Simulation summary

At the r2SCAN+SOC level, Zr replacing W (next to 8 W) in V3W5 (space group Im-3m, no. 229) (1 in 20) shows a substitution energy of 1.69 eV.